Simulation summary

* clean Mo(110), surface Mo atom (bonded to 10 Mo, and to Cl of the adsorbate; level with the adsorbate-free surface's top heavy atom; one of 2 alike) beside the adsorbed product of the step HfCl4 → HfCl3* + Cl*, coverage 0.89 per nm²: PBEsol ΔSCF on r²SCAN+rVV10 geometries (remark: its lab check passed, but had no case like this; the product may have lower forms) Mo 3d5/2 XPS peak position on a Fermi-referenced binding-energy scale calibrated with one measured line 227.72 eV, binding energy offset of the molybdenum 3d5/2 photoemission peak from the substrate's own peak -0.18 eV